Computed values

Q: What does DFT-PBE give for L12 TiPd3 (Pm-3m) (remark: doubtful)?
A: The density of states within about 0.2 eV of the Fermi energy is 0.333 states/eV per atom.

Task: estimate the DFT-PBEsol result for TaSn (No. 194).
Answer: density of states within about 0.2 eV of the Fermi energy 1.128 states/eV per atom and Fermi velocity averaged over the Fermi surface 3.003 10⁵ m/s

Task: estimate the PW91 result for PbHgTe2 (No. 166).
Answer: density of states within about 0.2 eV of the Fermi energy 0.351 states/eV per atom and Fermi velocity averaged over the Fermi surface 6.309 10⁵ m/s

Task: estimate the DFT-PBEsol result for Cu3Au-type Ni3Mn (biaxially strained by -0.5% in the (111) plane).
Answer: density of states within about 0.2 eV of the Fermi energy 1.127 states/eV per atom, spin polarisation of the electronic states near the Fermi level 11.09 %, maximum atom-resolved spin moment 3.040 μB, total energy per atom referenced to zero strain 0.855 meV/atom and average in-plane normal stress (+ tensile, − compressive) -2.334 GPa
As measured, unstrained Ni3Mn (Pm-3m) has an ordered moment of 3.15 μB (for Mn, atomically ordered alloy, approximate value).

Task: estimate the DFT-PBEsol result for MoRuN2 (No. 58).
Answer: density of states within about 0.2 eV of the Fermi energy 0.773 states/eV per atom

Q: What does DFT-PBEsol give for TaMnSi (No. 189)?
A: The density of states within about 0.2 eV of the Fermi energy is 0.598 states/eV per atom, the spin polarisation of the electronic states near the Fermi level is 38.68 % and the maximum atom-resolved spin moment is 0.644 μB.

Task: estimate the DFT-PBE result for ferrite (iron).
Answer: density of states within about 0.2 eV of the Fermi energy 0.970 states/eV per atom, Fermi velocity averaged over the Fermi surface 3.972 10⁵ m/s, spin polarisation of the electronic states near the Fermi level 46.40 %, polycrystalline shear modulus in the Voigt-Reuss-Hill approximation 84.76 GPa, Hill-averaged Young's modulus 221.3 GPa and elastic stiffness coefficient c11 278.4 GPa
In experiments on it, the shear modulus is 84 GPa (α, bcc), the Young's modulus is 207 GPa (ingot iron) and the C11 is 237 GPa (α, single crystal).

Task: estimate the DFT-PBEsol result for InGaO3 (No. 221) (remark: doubtful).
Answer: density of states within about 0.2 eV of the Fermi energy 0.360 states/eV per atom